DFT results

- SnAg2BeS4 in I-42m: PET-OMat-S (machine-learned potential) (remark: without LO-TO splitting) highest phonon wavenumber at q = 0 (without LO–TO splitting) 523 cm⁻¹
- Ti2Ca2SO5 in Fmm2: GGA-PBEsol average volume per atom 13.7 Å3/atom
- PbLaSbO6(11-20) surface in P312, slab thickness = 10.9 Å: WC EA 5.02 eV
- Mo4W2Ta in I4mm: EAM (force field) VRH shear modulus G 121.2 GPa, E_VRH 316.3 GPa, single-crystal elastic constant C11 433.3 GPa, single-crystal elastic constant C12 187.0 GPa, single-crystal elastic constant C13 188.8 GPa, single-crystal elastic constant C33 433.6 GPa
- Mn2Nb Laves phase, neutral Mn vacancy defect (site 2 of 2), supercell of 36 atoms, under niobium-rich conditions: r2SCAN meta-GGA ΔEf 2.17 eV
- TaMoAs2 in P-3m1: GGA-PBEsol compression modulus 193 GPa
- AlMo4S8(001) surface in I-4m2, slab thickness = 14.5 Å: SevenNet-l3i5 (machine-learned potential) surface energy per unit area 0.44 J/m^2
- PtCo2Te4 in Fd-3m, neutral Te interstitial, 28-atom cell, chemical potentials of the pure elements: r²SCAN+rVV10 ΔEf 3.16 eV
- Mg2Ir3Zn3 in Amm2, neutral Zn vacancy (12-fold site), 24-atom cell: r²SCAN-L density of states N(E) averaged over approximately EF ± 0.4 eV 0.655 states/eV per atom
- SiAsS in P-1, sheet, 4 layers: HSE06+D3 (remark: doubtful: the cell may not be fully relaxed) calculated energy gap 2.02 eV
- NiWGe in Pnma: HSE06 hybrid DFT average volume per atom 13.4 Å3/atom
- GaPtMo6 in Pm-3: r²SCAN+D3(BJ)-ATM density of states N(E) averaged over approximately EF ± 0.4 eV 0.649 states/eV per atom
- ordered IrSbSe0.75S0.25 in R3: vdW-DF-cx (remark: doubtful: it includes the strain energy of another functional's geometry) heat of formation -0.47 eV atom⁻¹
- ReMoS4 in Pm, 2D slab, layer number N = 1: HSEsol ionization energy 5.25 eV
- Ag4Au5Ge(110) surface in P4/mmm, slab thickness = 8.2 Å: r2SCAN meta-GGA surface energy per unit area 0.96 J/m^2
- ordered Mg0.4Cd0.2Zn0.4Se(100) surface in I-4m2, slab thickness = 6.2 Å: r²SCAN+D4 surface energy per unit area 0.57 J/m^2
- Ru5CoAl6 in P4/mmm, neutral Co-on-Ru antisite (site 2 of 3), 24-atom cell: TM density of states N(E) averaged over approximately EF ± 0.4 eV 0.691 states/eV per atom
- Ir2Si(010) surface in Pnma, slab thickness = 8.0 Å: r2SCAN meta-GGA surface energy per unit area 2.43 J/m^2
- Sn5GaFe10 in Immm: r2SCAN meta-GGA (remark: doubtful: it includes the strain energy of another functional's geometry) heat of formation 0.25 eV atom⁻¹
- ordered Zr0.5Ti0.5Ag4 in C2/m: LDA (VWN) (remark: doubtful: it includes the strain energy of another functional's geometry) E_mix (ref. ZrAg4 and TiAg4, both Immm) 1.442 meV per atom
- SrGe2P2 in R-3m, 2D slab, layer number N = 1: rVV10 heat of formation -0.36 eV atom⁻¹
- ordered Hf0.6Zr0.4S1.6Te0.4 in Cm: HSE06+D3 mean interlayer d-spacing 6.369 Å
- ordered Ba0.8Ca0.2Te(11-20) surface in R-3m, slab thickness = 4.8 Å: r²SCAN+SOC (remark: doubtful: it includes the strain energy of another functional's geometry) surface energy per unit area 0.47 J/m^2
- Cs2CdTiO4 in I-4: GGA-PBEsol absorption edge at α = 10 μm⁻¹ 4.179 eV, reflectance at 589 nm 11.95 %, real refractive index (589 nm) 2.057, imaginary part of the refractive index at 589 nm 0.000, real refractive index (193 nm) 2.033, imaginary part of the refractive index at 193 nm 1.145
- ZrSr3Ba3O8 in C2/m: B3PW91 calculated energy gap 4.71 eV
- Ca5Bi3O12 in P-62m: r²SCAN-L density of states N(E) averaged over approximately EF ± 0.4 eV 0.151 states/eV per atom
- LaIrPtSi2 in P4/nmm: r2SCAN meta-GGA average volume per atom 17.9 Å3/atom
- ordered ScPtGa1.5Al0.5(010) surface in Cm, slab thickness = 8.4 Å: r2SCAN meta-GGA calculated energy gap 0.00 eV
- SnIn2Pd4Ca in R-3m, Ge at the Sn position, x_Ge = 25%: DFT-LDA density of states N(E) averaged over approximately EF ± 0.4 eV 0.379 states/eV per atom
- ordered Sn0.5Ge0.5Sc2Te4 in C222: r2SCAN meta-GGA crystallographic density Dx 5.468 g/cm³, mean nearest-neighbor separation 2.908 Å, lattice constant a 8.441 Å, unit-cell parameter b 11.86 Å, c 8.443 Å, mean interatomic distance between germanium and its 6 nearest neighbouring atoms 2.946 Å
- RuB(010) surface in Immm, slab thickness = 4.9 Å: HSE06 hybrid DFT density of states N(E) averaged over approximately EF ± 0.2 eV 0.486 states/eV per atom
- BaAsF in Cmcm, (110) surface, 8.5 Å film: PET-MAD-S 1.6 (machine-learned potential) surface energy per unit area 0.61 J/m^2